{"compound": "Y,Gd-codoped m-Hf0.5Zr0.5O2 (P21/c), 3.12% Y and 3.12% Gd per cation site, compensating V_O on 1.56% of O sites", "system": "stress-free, Hf15Zr15YGdO63 SQS supercell, one configuration", "method": "r2SCAN meta-GGA", "remark": "not checked against measurements", "shortest pseudocubic lattice parameter [angstrom]": 5.171, "intermediate edge length of the pseudocubic cell [angstrom]": 5.212, "longest pseudocubic axis [angstrom]": 5.339}